Computed values

Compound, Space group, System, Theory, Ionization energy [eV]
(100)-oriented ordered Mg0.2Cd0.8S surface, I-4m2, 8.2 Å film, rSCAN, 6.34